Computed values

Crystal & Symmetry & Case & Method & Remark & Result \\
\hline
bare wurtzite ZnO(10-10) & - & reaction ZnCl2* + N2H4(g) → ZnCl2(N2H4)* at a top Zn atom (originally bonded to 3 O), 1.34 nm² cell & rev-vdW-DF2//r2SCAN+rVV10 & not checked against measurements; a state may be metastable & reaction energy ΔE for taking up the ligand -1.70 eV \\
RuAl(001)/PbTiO$_{3}$(001)/RuAl(001) capacitor (P4mm film, Ru-terminated electrodes) under short-circuit boundary conditions & - & abrupt interfaces, CsCl-type RuAl strained to match a single-domain, PbO-terminated film of 17 cation planes & PBEsol on r2SCAN+rVV10 geometries & not checked against measurements; the electrode is strained by up to 8.0% & electric field across the film thickness (negative when opposing the polarisation) 0.4 MV/cm \\
HfF$_{4}$(100) facet & - & reaction Hf* + PEt3(g) → Hf(PEt3)* at a top Hf atom (originally bonded to 6 F), in-plane supercell area: 1.52 nm2 & HSE06-D3(BJ)//r2SCAN+rVV10 & not checked against measurements & reaction energy ΔE for taking up the ligand -2.02 eV \\
reaction Rh(cyclo[CH2CHCHCHCHCH])(MeCp)* → Rh(MeCp)* + cyclo[CH2CHCHCHCHCH]* on Rh(211) & - & - & rev-vdW-DF2 & this method puts whole depositions too far uphill; a bond is so stretched that an adsorbate may be little more than its pieces & ΔE$_{rxn}$ (species adsorbed separately) -0.36 eV \\
Sb atom inserted into amorphous SiO$_{2}$ & - & defect charge 0, ensemble average over cells & DFT (r2SCAN) & not checked against measurements; a learned potential made the glass & E$_{m}$ for migration 10 Å away from the lowest-energy site 1.67 eV \\
monoclinic HfO2 & P21/c & N on O's site next to interstitial H, charge +2, at a 3-fold site of O, C1 symmetry, atom: the defect's N, with 1 H, 1 O and 2 Hf as neighbours & DFT (r2SCAN) & - & largest principal self-force constant with all other atoms frozen 50.8 eV/Å²; intermediate principal value of the onsite force-constant tensor Φ$_{ii}$ (all other atoms clamped) 25.6 eV/Å²; minimum principal value of the onsite force-constant tensor Φ$_{ii}$ (all other atoms clamped) 15.3 eV/Å² \\
aqueous reaction of water with the SiCN model cluster Si(OH)$_{3}$-NHCH$_{3}$ that breaks the Si–N bond & - & associative mechanism in pure water, 3 extra explicit H2O, alternative to the lowest-energy path found & PBE0-D3(BJ)/SMD//B3LYP-D4 & this method missed its lab check; ωB97M-V's Si-N barriers are far below those from measured etch rates & activation free energy at 25 °C (largest rise from the reactants or any earlier minimum) 49.0 kJ mol⁻¹ \\
Ta on W's site in free-standing monolayer WSe2 (2H) under 2% biaxial tension & - & - & hybrid DFT (HSE06) & depends on the cell's size; such values missed their lab check & ε(0/+1) − E$_{v}$ -0.21 eV; E$_{c}$ − ε(0/+1) 2.00 eV; (+1/0) charge transition level relative to the vacuum level -5.77 eV \\
reaction 4/9 RhAl(s) + AlH(CH3)2(g) → 2/9 Rh2Al5(s) + 1/12 Al4C3(s) + 7/4 CH4(g) & - & - & r2SCAN+rVV10//rev-vdW-DF2 & this method missed its lab check, putting depositions too far uphill & ΔE$_{elec}$ of reaction -1.99 eV; Δ$_{r}$G at 200 °C, p$_{i}$ = 1 bar for every gas -1.99 eV; Δ$_{r}$G at 300 °C, p$_{i}$ = 1 bar for every gas -2.01 eV; Δ$_{r}$G at 400 °C, p$_{i}$ = 1 bar for every gas -2.03 eV \\
interstitial hydrogen in amorphous indium gallium zinc oxide (In:Ga:Zn = 5:1:6) & - & q = +1, hydroxyl site: O coordinated by In (2.14 Å), In (2.20 Å), Zn (2.47 Å), next O 1.73 Å away from H & DFT (r2SCAN) & a learned potential made the glass; this method's wavenumbers just missed their lab check & ν_O-H (harmonic) 3130 1/cm; O-H bond length 0.994 Å; H Bader charge 0.61 e \\
one In atom on a free-standing pristine PtSe$_{2}$ monolayer with the octahedral 1T structure & - & relaxed adsorption geometry & r2SCAN+rVV10 & the spin state depends on the k-mesh & atomic moment of indium by Hirshfeld analysis 0.08 Bohr magnetons; total magnetisation 1 Bohr magnetons \\
isolated system of one neutral iridium atom and one neutral platinum atom & - & lowest electronic state found, head-on collision, vs. center-of-mass energy & scalar-relativistic MP2 & not checked against measurements; lacks spin-orbit coupling, which matters here; less sure, as one determinant describes the pair poorly; far from CCSD(T), as second order isn't enough & closest-approach distance at 1 eV 1.811 Å \\